Crystal & Case & Theory & Remark & ⁷¹Ga NMR quadrupolar coupling parameter C_Q [MHz] \\
\hline
a-InGaZnO$_{4}$ (cooling rate 270 K/ps) & Ga atom (bonded to 4 O at 1.82 to 1.88 Å), defect-free quenched configuration #3 & LAK on r2SCAN geometries & such values missed their lab check; a learned potential made the glass & -16.2 \\